## Al0.5625Ga0.4375As/AlAs on AlAs0.625P0.375(001)
HSE06 with spin–orbit coupling results
conduction-band edge of AlAs above that of Al₀.₅₆₂₅Ga₀.₄₃₇₅As: -0.245 eV
valence-band edge of Al₀.₅₆₂₅Ga₀.₄₃₇₅As above that of AlAs: 0.266 eV
theoretical bandgap of Al₀.₅₆₂₅Ga₀.₄₃₇₅As: 1.856 eV
theoretical bandgap of AlAs: 1.877 eV

## junction between CdS₀.₆₈₇₅Se₀.₀₆₂₅Te₀.₂₅ and GaSb, strained to GaSb (110)
HSE06 with spin–orbit coupling results
remark: this method failed a lab check: barrier for electrons
conduction-band edge of GaSb above that of CdS₀.₆₈₇₅Se₀.₀₆₂₅Te₀.₂₅: 0.583 eV

## junction between HgₓMg₁₋ₓSe (x = 0.6875) and CdS₁₋ₓSeₓ (x = 0.625), strained to CdS₀.₂₅Se₀.₇₅ (001)
HSE06 with spin–orbit coupling results
conduction-band edge of CdS₀.₃₇₅Se₀.₆₂₅ above that of Hg₀.₆₈₇₅Mg₀.₃₁₂₅Se: 0.537 eV
valence-band edge of Hg₀.₆₈₇₅Mg₀.₃₁₂₅Se above that of CdS₀.₃₇₅Se₀.₆₂₅: 0.332 eV
theoretical bandgap of Hg₀.₆₈₇₅Mg₀.₃₁₂₅Se: 0.709 eV
theoretical bandgap of CdS₀.₃₇₅Se₀.₆₂₅: 1.578 eV

## junction between Si₁₋ₓGeₓ (x = 0.96875) and AlP₁₋ₓSbₓ (x = 0.4375), strained to MgS₀.₉₃₇₅Se₀.₀₆₂₅ (110)
HSE06 with spin–orbit coupling results
remark: this method failed a lab check: barrier for electrons
conduction-band edge of AlP₀.₅₆₂₅Sb₀.₄₃₇₅ above that of Si₀.₀₃₁₂₅Ge₀.₉₆₈₇₅: -0.219 eV